Calculated properties

With GGA-PBEsol, we obtain for Cu10 I2 Sn5 Te13 (space group Cm) (middle pair) (remark: doubtful: the average over energy may be far from the value at the Fermi level itself, and can even change the other way) a density of electronic states g(E) within roughly 0.4 eV on either side of the Fermi level of 0.230 states/eV per atom. Calculations on the (010) surface of InAlPSb (space group Cc) (4.2 Å film) with HISS+SOC yield a calculated min. direct gap of 2.518 eV. Calculations on As on the N site (site 4 of 8) in N8 Sc5 Y3 (space group Cm) (1-in-16 replacement) with r²SCAN+SOC yield a calculated occupied-unoccupied gap of 0.136 eV. Calculations on ordered GaTe₀.₅S₀.₅ (space group P6₃mc) with PET-OMat-S+D3(BJ) (machine-learned potential) yield a lowest zone-centre optic mode frequency (negative when imaginary) of 17.37 1/cm.